{"compound": "one He atom on free-standing graphene with a 16-atom hole (four rings, fused as in pyrene) whose 10 rim atoms each carry one F", "method": "RPBE-D3(0) on r²SCAN+rVV10 geometries", "remark": "r2SCAN+rVV10 missed its lab check on the few such cases measured", "physisorption energy E_phys (negative if exothermic) [eV]": -0.042}
{"compound": "Br-substituted 2H-WSe2 (P63/mmc, 6.25% of the Se sublattice, 2.0×10²¹ dopants/cm³)", "system": "bulk layered material, ordered neutral dopants, lattice constants fixed at pristine r2SCAN+rVV10 values, SOC neglected", "method": "TASK on r²SCAN+rVV10 geometries", "remark": "not checked against measurements", "energy of the conduction-band valley at fractional position 0.25 along the K→H line relative to the conduction-band minimum, undoped host [eV]": 0.096, "Δ energy of the conduction valley 0.25 of the way from K to H above the CBM, doped vs. undoped [eV]": 0.265, "E_VBM − Ev(K) in the undoped host [eV]": 0.222, "change in the K-point valence valley depth below the VBM due to doping [eV]": -0.053}